First-principles data

amorphous HfO2 with 6.7 OH per nm², reaction O-H* + Ru(tmm)(CO)3 → O-Ru(CO)3(tmm·H)* (Ru(tmm)(CO)3 = tricarbonyl(trimethylenemethane)ruthenium) at a full inhibitor layer of acetylacetone (enol) (bound by Hacac + OH* → C5H7O2* + H2O; 3.3 per nm²), 1.19 nm² cell / r²SCAN+rVV10 (remark: a surface atom is drawn up, over an unknown barrier; an unconfirmed saddle; one patch of a glass that a learned potential made) / reacting H-C distance at the transition state: 1.36 Å / reacting Ru-O distance at the transition state: 2.18 Å / reacting O-H distance at the transition state: 1.21 Å / reacting Ru-C distance at the transition state: 3.24 Å
NbC [Fm-3m], W on Nb's site / RPBE on r²SCAN geometries (remark: not checked against measurements; the ideal crystal is unstable in this method) / solution energy (against bulk W and bulk Nb): 1.57 eV
CH3C(CH2)C(CH3)CH3 on the (0001) surface of ruthenium / rev-vdW-DF2 (remark: this method missed its lab check) / formation energy (against CH4(g) and H2(g)): 3.28 eV
Ag-for-Sn substitution in a freestanding monolayer of SnO / HSE06 (remark: a lower bound, as the guest's own compounds aren't counted; not checked against measurements) / formation energy when neutral (Sn-rich, with Ag from fcc Ag): 2.74 eV / formation energy when neutral (O-rich, with Ag from fcc Ag): 0.39 eV
InCp adsorbed on hydroxylated α-Al2O3(0001), with 15.3 bridging OH per nm², non-dissociative adsorption, θ = 0.73 nm⁻² / r²SCAN+rVV10 / deformation energy of the surface: 0.03 eV / deformation energy of the adsorbate: 0.05 eV / interaction energy of the deformed adsorbate and surface: -0.65 eV / nonlocal dispersion term of the adsorption energy: -0.33 eV
Ge(111), with one Br on each top Ge atom, etch step (*Ge)2GeBr2 + HBr(g) → (*Ge)GeBr3 + *GeH (HBr breaking the Ge-Ge back bond; once the site has reacted with 1 Br2), 1.25 nm² cell / rev-vdW-DF2//r²SCAN+rVV10 (remark: r2SCAN+rVV10 missed its lab check on barriers; a barrierless path may exist; a higher saddle may lie on the way; an adsorbed atom starts beneath the surface; includes the strain of a crowded layer; other bonds change too; the saddle covers only a later part of the step; the saddle covers only part of the step) / reverse barrier: 0.74 eV
gas-phase reaction GeMe3(OSiH3) → GeMe3 + OSiH3 / PBE0-D3(BJ) / Ge-O distance to the leaving ligand in the reactant: 1.794 Å / total Wiberg-Mayer bond order to the leaving ligand: 0.73 / relaxed force constant of the bond that breaks: 333 N/m / Bader charge on the leaving ligand in the reactant: -0.70 e / electronic dissociation energy to unrelaxed fragments: 470 kJ/mol
an O vacancy with added H near the interface of amorphous HfO2 on amorphous InGaZn4O7, 0.6 Å into the amorphous InGaZn4O7 from interface 1 / HSE06 (remark: one site in one model; a metastable level; the glass itself may hold the carrier; the passivant doesn't stay bonded at the defect; includes a wider rearrangement of the stack; its depth differs with its charge; this method missed its lab check) / transition level above valence band of amorphous InGaZn4O7 (+2/+1): 1.54 eV